DFT results

Calculations on orthorhombic GeSi2O6 in C222, no. 21 with GGA-PBE yield an electron effective mass m* of 0.55 m_0.